With AM05, we obtain for GaInCa2N2 in P4mm an electronic DOS in a window of about ±0.2 eV centered on the Fermi energy of 0.140 states/eV per atom.
With LAK, we obtain for SnAg2Au2Sb in I4mm an electronic DOS in a window of about ±0.2 eV centered on the Fermi energy of 0.337 states/eV per atom.
With HSE06, we obtain for CoTaNb in Imma (remark: doubtful: a missing or small moment may come from starting with too little spin, or none) an electronic DOS in a window of about ±0.2 eV centered on the Fermi energy of 0.628 states/eV per atom.
Calculations on AlNb2Ti in P42/mmc with HSEsol yield an electronic DOS in a window of about ±0.2 eV centered on the Fermi energy of 0.869 states/eV per atom.
Calculations on platinum in Im-3m with optB88-vdW yield an electronic DOS in a window of about ±0.2 eV centered on the Fermi energy of 1.022 states/eV per atom, an average Fermi velocity of 6.516 10⁵ m/s and an E − E_fcc of 75.53 meV atom⁻¹.
With vdW-DF-cx, we obtain for AgTa2 in P4/nmm (same cell size and shape as Ta2Pd) an electronic DOS in a window of about ±0.2 eV centered on the Fermi energy of 0.628 states/eV per atom.
Calculations on ZnAu2Zr in Fm-3m with HSE06 yield an electronic DOS in a window of about ±0.2 eV centered on the Fermi energy of 0.323 states/eV per atom and an average Fermi velocity of 8.113 10⁵ m/s.
With HSEsol, we obtain for Ta3Mo in Fm-3m an electronic DOS in a window of about ±0.2 eV centered on the Fermi energy of 0.889 states/eV per atom and an average Fermi velocity of 7.134 10⁵ m/s.
Calculations on AlAuZr in P63/mmc (+1.5% uniaxial strain parallel to [11-20]) with HSE06 yield an electronic DOS in a window of about ±0.2 eV centered on the Fermi energy of 0.526 states/eV per atom, a strain energy of 2.936 meV atom⁻¹ and a σ_uniaxial (tensile > 0) of 2.767 GPa.
With HSE03, we obtain for Ta4W2Ti3 in P-3m1 (on the lattice of Ta4W2Mo3) an electronic DOS in a window of about ±0.2 eV centered on the Fermi energy of 1.219 states/eV per atom.
Calculations on Zr2N in Pnnm with LDA yield an electronic DOS in a window of about ±0.2 eV centered on the Fermi energy of 0.534 states/eV per atom.
Calculations on Y4SbP2Se in P2/m (same cell size and shape as Y4AsP2Se) with BEEF-vdW yield an electronic DOS in a window of about ±0.2 eV centered on the Fermi energy of 0.247 states/eV per atom.
Calculations on L12 Ir3Nb (ε_biax = +2.25% in the (001) plane) with HSE06 yield an electronic DOS in a window of about ±0.2 eV centered on the Fermi energy of 0.249 states/eV per atom, an average Fermi velocity of 7.855 10⁵ m/s, a strain energy of 28.72 meV atom⁻¹ and an avg. in-plane stress (+ = tension) of 13.37 GPa.
With PBEsol, we obtain for TaCuGa2 in P4/mmm an electronic DOS in a window of about ±0.2 eV centered on the Fermi energy of 0.228 states/eV per atom, an average Fermi velocity of 7.406 10⁵ m/s, a shear modulus (VRH average) of 81.67 GPa, a VRH Young's modulus of 209.5 GPa, an elastic tensor component C11 of 247.1 GPa and an elastic tensor component C12 of 116.5 GPa.
Calculations on ZrLiSe2 in P-3m1 (-0.75% uniaxial strain parallel to [0001]) with r2SCAN+SOC yield an electronic DOS in a window of about ±0.2 eV centered on the Fermi energy of 0.409 states/eV per atom, an average Fermi velocity of 5.130 10⁵ m/s, a strain energy of 0.311 meV atom⁻¹ and a σ_uniaxial (tensile > 0) of -0.663 GPa.
Calculations on NbIrCo in P63/mmc (+1.2% uniaxial strain along [11-20]) with MS-PBEl yield an electronic DOS in a window of about ±0.2 eV centered on the Fermi energy of 0.741 states/eV per atom, a strain energy of 2.159 meV atom⁻¹ and a σ_uniaxial (tensile > 0) of 4.442 GPa.
Calculations on CuPtScMg in F-43m with LDA yield an electronic DOS in a window of about ±0.2 eV centered on the Fermi energy of 0.559 states/eV per atom and an average Fermi velocity of 6.181 10⁵ m/s.
With r2SCAN+rVV10, we obtain for Sc2O in P63mc an electronic DOS in a window of about ±0.2 eV centered on the Fermi energy of 0.873 states/eV per atom.
With PBEsol+SOC, we obtain for Au2TiHf in P4mm an electronic DOS in a window of about ±0.2 eV centered on the Fermi energy of 0.544 states/eV per atom and an average Fermi velocity of 4.121 10⁵ m/s.
Calculations on CuAgSb in F-43m with LDA yield an electronic DOS in a window of about ±0.2 eV centered on the Fermi energy of 0.340 states/eV per atom and an average Fermi velocity of 9.703 10⁵ m/s.
With HSE12s, we obtain for AlAu2 in Fm-3m an electronic DOS in a window of about ±0.2 eV centered on the Fermi energy of 0.293 states/eV per atom and an average Fermi velocity of 14.78 10⁵ m/s.
Calculations on PtLaAsO in P4/nmm with r2SCAN yield an electronic DOS in a window of about ±0.2 eV centered on the Fermi energy of 0.348 states/eV per atom.
With MS-PBEl, we obtain for Rb2WOCl5 in I4mm (-0.75% uniaxial strain along [001]) an electronic DOS in a window of about ±0.2 eV centered on the Fermi energy of 0.463 states/eV per atom.
With r2SCAN+SOC, we obtain for W2TaB6 in R-3m (-1% uniaxial strain parallel to [11-20]) an electronic DOS in a window of about ±0.2 eV centered on the Fermi energy of 0.288 states/eV per atom, a strain energy of 1.380 meV atom⁻¹ and a σ_uniaxial (tensile > 0) of -5.038 GPa.